DFT results

HSE06 at r2SCAN's lattice gives H_i–O_i in Si (q = +1, point group Cs) a H–Si separation averaged over 2 neighbours of the defect's hydrogen atom (64-site supercell, single-k-point sampling) of 1.602 Å and an O–Si separation averaged over 2 neighbours of the defect's oxygen atom (64-site supercell, single-k-point sampling) of 1.631 Å.
HSE06 on r2SCAN geometries predicts that a Ga atom (bonded to 4 O; 3.15 Å from the defect) at interstitial H (charge -1; as H on metal; nearest metals Zn at 1.8 Å, In at 2.0 Å, Ga at 2.8 Å, Ga at 3.1 Å and In at 3.2 Å) in amorphous InGaZnO4 (remark: such values missed their lab check; a learned potential made the glass; usually not the lowest form at this charge) has a ⁷¹Ga quadrupole coupling C_Q (eQV_zz/h) of 8.4 MHz.
RPBE//r2SCAN+rVV10 gives the reaction O-H* + SiMe3(NHSiMe3) → O-SiMe3* + SiMe3(NH2) (first ligand exchange) on hydroxylated α-Al2O3(0001), with 15.3 bridging OH per nm² (1.37 nm² cell) (remark: r2SCAN+rVV10 missed its lab check on barriers) an Ea from the adsorbed state of 2.60 eV, a relative energy of the transition state (zero = separated reactants) of 3.03 eV, an Eb,rev referenced to the adsorbed products of 2.29 eV and an overall energy barrier including desorption (largest rise from any state to a later one) of 3.03 eV.
transition-state theory on optB88-vdW//r2SCAN+rVV10 gives the reaction Ru(EtCp)2 → Ru(EtCp)* + EtCp* (Ru(EtCp)2 = bis(ethylcyclopentadienyl)ruthenium) at a full inhibitor layer of iodoethane (bound by EtI → C2H5* + I*; 2.7 per nm²) on bare Cu(111) (1.48 nm² cell, gas at 10 Pa) (remark: not checked against measurements; a surface atom is drawn up, over an unknown barrier; from a constrained structure, not a true saddle; with estimated vibrations) a log10 of the first-order rate constant for reaction of the adsorbed species, in s⁻¹, at 250 °C of -12.7.
RPBE-D3//r2SCAN+rVV10 predicts that RuO4 on chlorinated monoclinic HfO2(-111) with 2.3 singly coordinated (terminal) and 6.9 bridging Cl per nm² (0.76 intact molecules per nm²) (remark: not checked against measurements) has an adsorption energy E_ads (negative = exothermic) of -0.36 eV.
r2SCAN+rVV10//rev-vdW-DF2 predicts that the bond-breaking step CH3OH* → CH2OH* + H* on fluorine-precovered molybdenum (110), 7.1 F nm⁻² (lateral cell area: 1.12 nm²) (remark: the same calculation in rev-vdW-DF2 missed its lab check on clean surfaces' barriers; the barrier may be too high, as the path starts above the reactants' lowest state; the layer rearranges into a higher form than its reference, and a lower one may exist; any barrier to entering the layer is left out) has an ETS − E(gas-phase reactant) of -0.08 eV.
harmonic transition-state theory on r2SCAN+rVV10//rev-vdW-DF2 predicts that the reaction W(CH2)(CH3)5* → W(CH3)5* + CH2* on Si-terminated tetragonal WSi2(112) (remark: the same calculation in rev-vdW-DF2 missed its lab check on barriers; the surface itself rearranges; the barrier may be far too high, as the path may not begin at the reactant's lowest pose; no saddle, as the path falls straight to the products) has a log10 of the rate constant of the forward reaction in s⁻¹ at 200 °C of 9.1, a log10 of the rate constant of the forward reaction in s⁻¹ at 300 °C of 9.4, a log10 of the rate constant of the forward reaction in s⁻¹ at 400 °C of 9.6 and a log10 of the reverse rate constant in s⁻¹ at 300 °C, per site at unit coverages of 5.6.
r2SCAN+rVV10 predicts that the reaction Si-O + HF → Si-F + H-O of one molecule with one Si-O bond in densified non-crystalline SiO2 (at the top of the reaction barrier for one typical 1.63 Å bond, first shell of attacked Si: 4 O, of departing O: 2 Si, starting angle at O 131°) (remark: the glass is a bond-switching model; the highest of 2 saddles) has a Bader charge on the attacked Si atom of 3.27 e, a net Bader charge on the departing O of -1.57 e, a Bader charge of the fluorine from the molecule of -0.81 e and a Bader charge q(H) of the transferred atom of 0.70 e.
transition-state theory on r2SCAN+rVV10 gives RuO4 adsorbed on a full inhibitor layer of HCOOH (bound by HCOOH + NH2* → CHO2* + NH3; 4.3 per nm²), less one molecule per cell, on a-Si3N4 slab terminated by NH2 (4.3 nm⁻²) and NH (4.3 nm⁻²) (slab cell with a surface area of 1.16 nm²) (remark: not checked against measurements; one patch of a glass that a learned potential made; the slab has a lower form; with estimated vibrations) an Ea(molecular desorption, 250 °C) in the Arrhenius rate law of 0.55 eV, a log10 A (s⁻¹), molecular desorption, 250 °C of 15.4, a log10 of the rate coefficient for molecular desorption in s⁻¹ at 150 °C of 8.8, a log10 of the rate coefficient for molecular desorption in s⁻¹ at 250 °C of 10.1 and a log10 of the rate coefficient for molecular desorption in s⁻¹ at 350 °C of 10.9.
scalar-relativistic r2SCAN predicts that the nickel–germanium neutral-atom pair in isolation (putative electronic ground state) has an energy of the HOMO with the atoms 1.2 Å apart of -4.28 eV, an energy of the HOMO with the atoms 1.3 Å apart of -4.10 eV, an energy of the HOMO with the atoms 1.4 Å apart of -4.52 eV, an energy of the HOMO with the atoms 1.5 Å apart of -4.64 eV, an energy of the HOMO with the atoms 1.6 Å apart of -4.73 eV and an energy of the HOMO with the atoms 1.8 Å apart of -4.80 eV.
rev-vdW-DF2 predicts that Ti(HCl)(NH2)CpCl2 adsorbed on N/Ti-terminated TiN(100) (remark: some starts fell apart, so it may be short-lived) has a shortest adsorbate-to-substrate Cl–Ti bond distance of 2.57 Å, a shortest adsorbate-to-substrate N–Ti bond distance of 2.23 Å, a longest intra-adsorbate Ti-C bond length of 2.39 Å, a r_max(C–C), adsorbate-internal bonds of 1.42 Å, a longest intra-adsorbate Ti-Cl bond length of 2.79 Å and an internal Cl-H bond length of the adsorbate of 1.42 Å.
B3LYP-D4/C-PCM gives the second transition state in the aqueous cleavage of the Si-O bond of Si(OH)2-O in the ring Si(OH)2O(Si(OH)2O) (a cluster model of strained SiO2) by water (3 further explicit waters, in pure water, associative path; at this point: H transfer) an internuclear distance of the scissile Si–O bond to the leaving group of 1.833 Å and a magnitude of the imaginary wavenumber of 551 1/cm.
ωB97M-V//ωB97X-D3(BJ) gives the reaction CF3OCHF2(g) → CHF2O(g) + CF3(g) (parent molecule: difluoromethyl trifluoromethyl ether) (remark: not checked against measurements) a BDE(0 K) of 4.47 eV.
ωB97M(2)//PBE0-D3(BJ) predicts that the gas-phase reaction P(OtBu)3 + NH3 → P(NH2)(OtBu)2 + tBuOH (remark: not checked against measurements) has a ΔH_298K for the reaction of 35.4 kJ/mol.
DFT-LDA gives NaNbO3 perovskite (unstressed R3c structure, pseudo-cubic axes ordered a ≤ b ≤ c) (remark: not checked against measurements; functionals give different space groups; the cell is polar, so this may be a frozen ferroelectric's response) an ionic polarisation (point-charge model, formal valences) of 35.2 μC/cm².
optB88-vdW//rev-vdW-DF2 predicts that Ir adatom bearing a cyclic CH2CHCHCHCHCH ligand on Ir(111) (remark: the same calculation in rev-vdW-DF2 missed its lab check) has an E_f [reference phases: Ir(s), CH4(g), H2(g)] of 5.72 eV.